Computed values

With r2SCAN+rVV10, we obtain for a free-standing Hf0.5Zr0.5O2 slab (parent phase: tetragonal P42/nmc, orientation: (101), cation layers: 5) (indexed with a = 3.6 Å, b = 3.6 Å, c = 5.2 Å, Hf and Zr on alternating planes, each surface with 2 × (2 F in place of one O) per 45 Å²) (remark: not checked against measurements; the k-mesh can miss a band edge) an ionisation energy (face with the higher vacuum level) of 9.23 eV, an ionisation energy (face with the lower vacuum level) of 9.19 eV, an electron affinity (face with the higher vacuum level) of 4.22 eV, an electron affinity (face with the lower vacuum level) of 4.19 eV and a theoretical band gap (counting any surface states) of 5.0 eV.
Calculations on an unsupported 5-cation-layer ZrO2 (010) slab cleaved from the centrosymmetric orthorhombic Pbcn phase (bare slab, Miller indices for a 5.0 × 5.6 × 5.2 Å cell) with one-shot HSE06 on r2SCAN+rVV10 orbitals and geometries (remark: this method missed its lab check; the Pbcn crystal isn't quite a minimum; it may have no barrier to the lower form; only metastable; the k-mesh can miss a band edge) yield an ionisation energy (from the bulk band edge, face with the higher vacuum level) of 5.95 eV and an ionisation energy (from the bulk band edge, face with the lower vacuum level) of 5.91 eV.
Calculations on a vacuum-separated HfO2 (011) slab containing 6 cation planes and constructed from the non-centrosymmetric orthorhombic structure (space group Pca2_1) (uncapped clean surfaces, c-axis polar) with one-shot HSE06 on r2SCAN+rVV10 orbitals and geometries (remark: this method missed its lab check; it may have no barrier to the lower form; only metastable; the k-mesh can miss a band edge) yield an ionisation energy (from the bulk band edge, polarization's positive face) of 6.77 eV and an ionisation energy (from the bulk band edge, polarization's negative face) of 8.09 eV.